Simulation summary

L-Mg<sub>2</sub>NF, F-on-N antisite, at the chemical potential limit most favorable to the defect | r2SCAN with HSE06 band edges (remark: further charges may be stable) | formation energy with Fermi level in mid gap 0.75 eV
Pd4Pt2Au (C2/m) | DFT (r2SCAN) | field gradient Vzz (Pt) -3.58 ×10²¹ V/m² | field gradient's asymmetry (Pt) 0.03 | field gradient Vzz (Au) -1.10 ×10²¹ V/m² | field gradient's asymmetry (Au) 0.88 | quadrupole coupling size (Au) 14.5 MHz | highest NQR line (Au) 8.12 MHz
Cs<sub>3</sub>IrF<sub>7</sub> (No. 127) | DFT (r2SCAN) | sizes of spin moments (with spin-orbit coupling, Ir) 0.10 μB | net spin moment (with spin-orbit coupling) 0.21 μB per formula unit
NiPdPtIn (F-43m) | r2SCAN+SOC | orbital moments (spins along [1 −1 1], Ni) 0.069 μB
TbIrSi3 (I4mm) | DFT (r2SCAN) | field gradient Vzz (Ir) -9.76 ×10²¹ V/m² | field gradient's asymmetry (Ir) 0.00 | quadrupole coupling size (Ir) 193 MHz | highest NQR line (Ir) 96.3 MHz
FeNiGe4 (I4/mcm) | r2SCAN+SOC | orbital moments (spins along c, Fe) 0.046 μB | orbital moments (spins along a, Fe) 0.041 μB
CaY<sub>12</sub>Co<sub>6</sub> (No. 204) | DFT (r2SCAN) | mean spins by Hirshfeld partitioning (Co) 0.83 μB
Cu<sub>2</sub>CdSnSe<sub>2</sub>S<sub>2</sub> (No. 5) | DFT (r2SCAN) | rms displacement at 298 K (Cu, a) 0.140 Å | rms displacement at 298 K (Cu, b) 0.137 Å | rms displacement at 298 K (Cu, c) 0.137 Å | rms displacement at 298 K (Cd, a) 0.130 Å | rms displacement at 298 K (Cd, b) 0.125 Å | rms displacement at 298 K (Cd, c) 0.125 Å
LaIrPd2Al4 (R-3m), 193Ir Mössbauer spectrum | DFT (r2SCAN) | quadrupole splitting (Ir) 0.23 mm/s | field gradient Vzz (Ir) 1.48 ×10²¹ V/m² | field gradient's asymmetry (Ir) 0.00
TiSnO<sub>3</sub> (No. 11) | r2SCAN+rVV10 and r2SCAN | electron polaron mass 14 m_e | hole polaron mass 2.7 m_e
V4MoFe3 (Pmmm) | r2SCAN+SOC | orbital moments (spins along c, Mo) -0.003 μB | orbital moments (spins along b, Mo) 0.000 μB
Ba<sub>2</sub>OTe (No. 129), substitutional F on the Te site | r2SCAN+rVV10 with HSE06 band edges | transition level below conduction band (+1/0) 0.21 eV
SrFeIrP2 (I-4m2) | DFT (r2SCAN) (remark: The state that began with all its spins parallel has lost its moments, and lies 6.1 meV per spin above this order in r2SCAN, which is far less than parallel spins do in the model. So its spins don't follow the model, and none of these values can be relied on) | Curie Weiss temperature -961 K
Ni2AuSe3 (P-3m1), 197Au Mössbauer spectrum | DFT (r2SCAN) | quadrupole splitting (Au) -0.74 mm/s | field gradient Vzz (Au) -7.02 ×10²¹ V/m² | field gradient's asymmetry (Au) 0.00
potassium uranate (No. 139), substitutional Nb on the U site, at the chemical potential limit most favorable to the defect | r2SCAN with HSE06 band edges | formation energy with Fermi level at valence band top (charge 0) 1.54 eV | formation energy with Fermi level at valence band top (charge -1) 2.94 eV
NiPd<sub>2</sub>Pt<sub>6</sub> (No. 12) | DFT (r2SCAN) | field gradient Vzz (Ni) 3.12 ×10²¹ V/m² | field gradient's asymmetry (Ni) 0.10 | quadrupole coupling size (Ni) 12.2 MHz | highest NQR line (Ni) 6.12 MHz | field gradient Vzz (Pd) 1.17 ×10²¹ V/m² | field gradient's asymmetry (Pd) 0.78
ordered Cd<sub>0.5</sub>Zn<sub>0.5</sub>Te (No. 156), substitutional Gd on the Cd site, at the chemical potential limit most favorable to the defect | r2SCAN+rVV10 with HSE06 band edges | formation energy with Fermi level at valence band top (charge +1) 0.42 eV | formation energy with Fermi level at valence band top (charge 0) 2.10 eV
Th<sub>2</sub>RuPt<sub>3</sub>Si<sub>4</sub> (No. 115) | DFT (r2SCAN) | field gradient's asymmetry (Th) 0.21
Ba<sub>2</sub>CuAu<sub>6</sub>Si (No. 166), Mössbauer hyperfine parameters of 197Au | DFT (r2SCAN) | quadrupole splitting (Au) -2.96 mm/s | field gradient Vzz (Au) -27.8 ×10²¹ V/m² | field gradient's asymmetry (Au) 0.14
Na3MoO4Cl (P4/nmm), at 300 K | DFT (r2SCAN) | median lifetime (heat carriers) 2.4 ps
zircon-type ZrSiO<sub>4</sub>, F-F pair (F<sub>O</sub>–F<sub>O</sub>) | DFT (r2SCAN) (remark: F_O–F_O(0) is lower with its parts further apart; the host may rearrange around F_O–F_O(0); the host may rearrange around F_O–F_O(-1)) | transition level above valence band (0/-1) 4.99 eV
Fe2Rh2Pt5 (Fmmm) | DFT (r2SCAN) | field gradient's asymmetry (Fe) 0.09 | field gradient's asymmetry (Rh) 0.14
NbP4O12 (C2/c), at 300 K | DFT (r2SCAN) | lattice thermal conductivity (a) 3.3 W/(m K) | lattice thermal conductivity (b) 1.8 W/(m K) | lattice thermal conductivity (c) 1.8 W/(m K)
TaSe<sub>3</sub>(001)/SiO<sub>2</sub>(100) [I-42d] interface | r2SCAN+rVV10 | shortest distance across 3.31 Å | interface dipole 0.10 eV
FeNi<sub>2</sub>Ir (No. 123), Mössbauer hyperfine parameters of 193Ir | DFT (r2SCAN) | quadrupole splitting (Ir) -0.43 mm/s | field gradient Vzz (Ir) -2.79 ×10²¹ V/m² | field gradient's asymmetry (Ir) 0.00
Na2Se2 (P63/mmc) | HSE06+SOC | undoped Seebeck coefficient with scattering by density of states (600 K) -1016 μV/K
W<sub>2</sub>AlSi<sub>3</sub> (No. 99) | DFT (r2SCAN) | lowest plasmon 20.97 eV | width of hyperbolic range 0.00 eV
ThK₃F₈ (No. 221) | hybrid DFT (HSE06) | calculated band gap 0.2 eV
CuPtF<sub>6</sub> (No. 9) | DFT (r2SCAN) | rms displacement along one axis at 0 K (Cu) 0.042 Å | rms displacement along one axis at 0 K (Pt) 0.030 Å | rms displacement along one axis at 0 K (F) 0.062 Å
KZn₂BO₃Cl₂ (No. 155), at 300 K | DFT (r2SCAN) | lattice thermal conductivity (a) 1.8 W/(m K) | lattice thermal conductivity (b) 1.8 W/(m K) | lattice thermal conductivity (c) 0.93 W/(m K)
V3CrIn2C2 (P3m1) | r2SCAN+SOC | orbital moments (spins along c, Cr) -0.009 μB | orbital moments (spins along a, Cr) -0.012 μB
Si<sub>7</sub>C (No. 215), C 1s XPS peak | hybrid DFT (HSE06) | binding energy from the Fermi level 283.14 eV